crystal; case; method; remark; most stable defect charge state at the valence-band edge of 4H-SiC [e]; thermodynamically stable charge state with the Fermi level at the 4H-SiC CBM [e]
Al_Si near the interface of SiO2 with the polar (0001) and (000-1) faces of 4H-SiC; depth 0.6 Å in the 4H-SiC, SiO2 on Si-face (0001), interface 1; HISS; "one site in one model; shallow levels aren't counted"; 0.00; -1